Simulation summary

When HF/TFA (215 °C, 20000 Pa) is calculated with PySCF (B3LYP, small basis) (remark: the pressure is the additive's, beside 1,000 Pa of HF), the additive-assisted fraction of nitride ER is 0.99, the energy of the additive-mediated transition state on the oxide surface is 0.11 eV, the log10 of the nitride etch rate in nm/min is -0.69 and the log10 selectivity towards nitride is 3.95.